DFT results

Formula; Symmetry; Case; Theory; Remark; Result; measured
MgNb₂Co₃Sb₃; Imm2; -; r2SCAN; -; net moment 0.00 μB/atom; -
ZnBeS2; I-42d; temperature: 300; Boltzmann equation in the hybrid HSE06; -; "mean lattice thermal conductivity at 300 K by the Boltzmann equation in HSE06 21.16 W/(m K); lattice thermal conductivity in HSE06 at 300 K in the worst direction 20.9 W/(m K); ratio of the best direction's lattice thermal conductivity to the worst's at 300 K by the Boltzmann equation in HSE06 1.02; mean width of the phonons, as a share of their frequency, at 300 K by the Boltzmann equation in HSE06 0.64 %; share of the lattice thermal conductivity that is tunnelling between modes at 300 K by the Boltzmann equation in HSE06 0.58 %"; -
SnTe; P6₃mc; -; r2SCAN+rVV10; -; "density 5.09 g/cm³; energy above competing phases 196 meV/atom; cohesive energy 3.04 eV/atom"; SnTe (Fm-3m): density = 6.5 g/cm³, cohesive energy = 568 kJ/mol (heats of formation)
GaP; -; (311) face; r2SCAN+rVV10; may be polar; surface energy 1.29 J/m2; GaP (zinc-blende, F-43m): surface energy = 1.9 J/m² ((110) face)
rhombohedral AlF₃; -; -; r2SCAN, harmonic; -; "lowest optical phonon at Γ (negative if imaginary) by r2SCAN 119 cm⁻¹; highest phonon at Γ without the LO shift by r2SCAN 700 cm⁻¹; lowest phonon among the waves that double the cell (negative if imaginary) by r2SCAN 129 cm⁻¹; most imaginary phonon (negative, or 0 if there is none) by r2SCAN 0 cm⁻¹; top of the phonon spectrum by r2SCAN 805 cm⁻¹; mean phonon frequency by r2SCAN 388 cm⁻¹"; -
NaBaBr3; Pnma; (121) surface; r2SCAN; -; surface energy 0.24 J/m2; -
NiCuSi₄; P4/mmm; -; r2SCAN; -; "shear modulus 21 GPa; Young's modulus 61 GPa"; -
GeTe; P6₃mc; gap: HSE06, wavelength: 589, thickness: 500; r2SCAN with independent particles and HSE06's gap, at long wavelengths; -; "long-wave refractive index by independent particles 2.88; long-wave birefringence by independent particles 0.500"; GeTe (R3m): refractive index = 6